Mg2SnGeO6 [C2/m]
functional: r²SCAN+D3(BJ)-ATM
mean electron mass: 0.29 m_e

Bi4Se4I3Br [Cm, no. 8]
functional: r²SCAN+D3(BJ)
mean distance from I to its 3 nearest neighbours: 3.260 Å
mean distance from Br to its 3 nearest neighbours: 3.112 Å

ordered Sn0.25Si0.25Ge0.5 [Pmm2, no. 25], ε_[100] = -1.6%, uniaxial
functional: DFT (PBEsol)
calculated band gap: 0.00 eV

Rh2CuIn3 [Cmmm, no. 65]
functional: r²SCAN-L
calculated band gap: 0.00 eV